Computed values

r2SCAN meta-GGA run on Cr23C6-type Co23B6, (100) surface, half a plane of Co termination above B finished: work function = 4.4 eV
r2SCAN meta-GGA run on LuCo2Ge2 in No. 139, (001) surface, Ge termination above 2 Co finished: work function = 4.6 eV